- interstitial hydrogen near the SiO2/Si(110) heterointerface, Δz = 0.1 Å into Si from interface 2, 2 Si bonded in the +1 state, 1 Si in the -1 state: HSE06 hybrid DFT (remark: one site in one model; a metastable level; its depth differs with its charge; this method missed its lab check; includes rebonding) unrelaxed charge transition level (0 → +1, initial-state geometry) with respect to the valence band top of Si -0.12 eV, E_relax after vertical transition (0 → +1) 1.07 eV, ΔQ (+1/0) 5.3 amu^½ Å
- vacant N site near the junction of Si3N4 with the (001) surface of Si, d = 1.6 Å from interface 2 into a-Si3N4, local coordination 3 × Si: HSE06 hybrid DFT (remark: one site in one model; one charge is only metastable; the glass itself may hold the carrier; this method missed its lab check) unrelaxed charge transition level (-1 → 0, initial-state geometry) with respect to the valence band top of Si 0.59 eV, E_relax after vertical transition (-1 → 0) 1.24 eV, ΔQ (0/-1) 3.1 amu^½ Å